crystal & space group & method & shear modulus [GPa] & Young's modulus [GPa] & measured \\
\hline
ZrNb2S7 & No. 11 & r2SCAN+rVV10 & 23 & 58 & - \\
Ni7Pt4Te & No. 139 & DFT-r2SCAN & 45 & 114 & - \\
RbY2InSe4 & No. 166 & r2SCAN+rVV10 & 25 & 64 & - \\
HfPt4 & No. 83 & DFT-r2SCAN & 97 & 258 & - \\
SiS2 & No. 14 & r2SCAN+D4 & 11 & 26 & - \\
Tl2Mg11Cd4Te16 & Cm & DFT-r2SCAN & 13 & 34 & - \\
ReRh & No. 51 & DFT-PBEsol & 207 & 521 & - \\
Sr2CuO2(O2) & No. 2 & r2SCAN+U+rVV10 & 37 & 97 & - \\
Mn12BP23 & No. 1 & DFT-r2SCAN & 107 & 247 & - \\
SrCu3O4 & Cmmm & r2SCAN+U & 46 & 120 & - \\
α-cristobalite SiO2 & P41212 & r2SCAN+rVV10 & 42 & 71 & shear modulus = 39.1 GPa (α-cristobalite, 298 K, isotropic average), Young's modulus = 65 GPa (low cristobalite, 296 K) \\
La2SnO & P21/c & DFT-r2SCAN & 14 & 37 & - \\
CsHfSbTe & No. 160 & r2SCAN+rVV10 & 22 & 55 & - \\
Fe4Co5Ge2 & P-4m2 & DFT-r2SCAN & 99 & 253 & - \\
Tl3BiO3 & No. 2 & r2SCAN+rVV10 & 10 & 26 & - \\
Ge11As9 & No. 58 & DFT-r2SCAN & 8 & 18 & - \\
BiFeCl4 & C2/m & DFT-r2SCAN & 6 & 15 & - \\
TiTaVCo3Sn2Bi & No. 8 & DFT-r2SCAN & 73 & 189 & - \\
LaSi2 & No. 191 & DFT-r2SCAN & 23 & 64 & - \\
ordered Hf1.5Zr2.5N & No. 72 & DFT-r2SCAN & 50 & 132 & - \\
NaCr2O4 & No. 227 & DFT-r2SCAN & 53 & 142 & - \\
TaNClF & No. 12 & r2SCAN+rVV10 & 16 & 39 & - \\
Ta3Co3GaSiAs & C222 & DFT-r2SCAN & 115 & 290 & - \\
B15C24N13 & No. 174 & DFT-r2SCAN & 98 & 236 & - \\